ordered Ge₀.₂₅Si₀.₇₅ in Cm, no. 8, P dopant on a Si site (site 4 of 6), 4.17% P-doped
functional: DFT (PBE)
length of lattice vector a: 14.49 Å
lattice constant b: 3.904 Å
lattice parameter c: 6.775 Å
average bond length at the dopant site (4 nearest neighbors): 2.404 Å
relative change in volume per atom: -0.285 %

Nb2WTa2 in Fmm2
functional: r2SCAN meta-GGA
length of lattice vector a: 3.264 Å
lattice constant b: 4.654 Å
lattice parameter c: 23.10 Å
mass per unit volume: 13.85 g/cm³
average nearest-neighbor distance: 2.793 Å
mean Ta–neighbor distance (8 nearest neighbors): 2.842 Å

TiIrO4 in I-4m2
functional: DFT (PBE)
length of lattice vector a: 3.864 Å
lattice parameter c: 9.876 Å

InFeO3 in R32, Co substituting for Fe, 1 in 8
functional: DFT (PBE)
length of lattice vector a: 5.337 Å
lattice parameter c: 14.24 Å
average bond length at the dopant site (6 nearest neighbors): 2.065 Å
relative change in volume per atom: -0.319 %